Task: estimate the r2SCAN result for Ce2BeSiC in P21/m.
Answer: resistivity times mean free path along worst axis 45.9 ×10⁻¹⁶ Ω m² and spin polarisation of current -36 %

Task: estimate the r²SCAN+U result for Ag3UI2Br6 in C2/m.
Answer: nearest neighbours (U–Br) 2.70 Å and nearest neighbours (Ag–I) 2.78 Å

Task: estimate the r2SCAN result for Mg2Zn3Ga2 in C2/m.
Answer: resistivity times mean free path along worst axis 22.0 ×10⁻¹⁶ Ω m²

Task: estimate the r²SCAN shifted to the HSE06 gap result for RhSbSe3 in Pnma.
Answer: refractive index at long wavelengths 4.11, electronic permittivity 16.9, refractive index at 589 nm 5.04, birefringence at long wavelengths 0.225, birefringence at 589 nm 1.191 and onset of direct absorption at 1 per μm 1.51 eV